Simulation summary

InAlP2 (space group P-4m2), Si on Al's site by DD-RSH-CAM => d_min(Si–P), q = 0 2.31 angstrom, Δr(Si) from the lattice site, q = 0 0.08 angstrom